| Formula | Space group | Functional | Remark | Result |
|---|---|---|---|---|
| Mn2Hg2SeTe3 | #156 | rev-vdW-DF2 | not the ground state | density of states within about 0.2 eV of the Fermi energy 0.161 states/eV per atom; spin polarization ratio near the Fermi energy -41.20 %; largest on-site spin moment 4.266 Bohr magnetons |
| BaPdGe2 | #166 | MS2 | - | density of states within about 0.2 eV of the Fermi energy 0.345 states/eV per atom; average v_F 5.712 10⁵ m/s |
| Mo2BC | #38 | r²SCAN | - | density of states within about 0.2 eV of the Fermi energy 0.469 states/eV per atom; average v_F 6.176 10⁵ m/s |
| C2SiGe3 | Cm | PBEsol | - | density of states within about 0.2 eV of the Fermi energy 0.183 states/eV per atom |